First-principles data

clean Si(100)-p(2×2) asymmetric-dimer surface after addition of 13.5 F/nm², one impact of a neutral 5 eV H atom, along the normal, aimed 0.1 Å from the highest Si atom, closest distance of the line 1.30 Å to F 0.8 Å above the top and 1.50 Å to F 0.6 Å above the top, with the slab at 0 K, depths taken from the host's highest atom, positive beneath, negative above / r²SCAN molecular dynamics (remark: one trajectory, not a mean) / total kinetic energy of the slab atoms after 12.7 fs 0.39 eV / total kinetic energy of the slab atoms after 14.8 fs 0.30 eV / total kinetic energy of the slab atoms after 16.9 fs 0.23 eV / total kinetic energy of the slab atoms after 19.1 fs 0.19 eV / total kinetic energy of the slab atoms after 21.2 fs 0.20 eV / total kinetic energy of the slab atoms after 23.4 fs 0.23 eV
β-phase Si₃N₄(0001) with NH₂ at 6.0 and NH at 6.0 per nm², following replacement of 4.0 NH₂ per nm² with F, one impact of a neutral 50 eV Ar atom, incidence along the normal, b = 0.54 Å to H at height 0.8 Å above the top and b = 0.95 Å to N at the top, aimed 0.1 Å from the highest Si atom, slab at 0 K, depths referenced to the host's highest atom, positive below, negative above / r²SCAN molecular dynamics (remark: one trajectory, not a mean) / total kinetic energy of the slab atoms after 0.8 fs 0.00 eV / total kinetic energy of the slab atoms after 5 fs 0.00 eV / total kinetic energy of the slab atoms after 9.2 fs 0.02 eV / total kinetic energy of the slab atoms after 13.4 fs 0.85 eV / total kinetic energy of the slab atoms after 18 fs 6.40 eV / total kinetic energy of the slab atoms after 23.3 fs 13.91 eV